Calculated properties

HSE gives yttrium magnesium tin sulfide (Y6MgSn2S14) (space group No. 143) a theoretical E_gap of 2.85 eV.

r2SCAN+rVV10 gives niobium sulfide (NbS2) (space group No. 63) a distance between the nearest niobium and sulfur atoms of 2.47 angstrom.

r²SCAN predicts that intermetallic DyAuAl (space group No. 62) has a reflectivity (450 nm) of 45 %, a reflectivity (550 nm) of 52 %, a reflectivity (633 nm) of 58 % and a reflectivity (650 nm) of 59 %.

r2SCAN+rVV10 predicts that intermetallic LaZnBi2 (space group No. 139) has an imaginary part of the interband dielectric function at 0.5 eV of 39, an imaginary part of the interband dielectric function at 0.75 eV of 27, an imaginary part of the interband dielectric function at 1 eV of 30, an imaginary part of the interband dielectric function at 1.25 eV of 29, an imaginary part of the interband dielectric function at 1.5 eV of 23 and an imaginary part of the interband dielectric function at 2 eV of 24.

r²SCAN predicts that intermetallic Sr5Ga2 (space group No. 72) has a reflectivity (450 nm) of 54 %, a reflectivity (550 nm) of 59 %, a reflectivity (633 nm) of 59 % and a reflectivity (650 nm) of 60 %.

r2SCAN+U predicts that thallium nickel titanium oxide (Tl2NiTiO6) (space group No. 12) has an avg. spin mag. moment per Ni (own + induced) of 2 μB.

r2SCAN+rVV10 gives Ag2GeTe4 (space group No. 121) an Ag 4d partial density of states at the Fermi level per eV per Ag atom of 0.28, a Ge 4s partial density of states at the Fermi level per eV per Ge atom of 0.021, a Ge 4p partial density of states at the Fermi level per eV per Ge atom of 0.060, a Te 5s partial density of states at the Fermi level per eV per Te atom of 0.007 and a Te 5p partial density of states at the Fermi level per eV per Te atom of 1.14.

r²SCAN predicts that intermetallic Ti6ZnIn3 (space group No. 11) has a ΔEf of -0.21 eV/atom.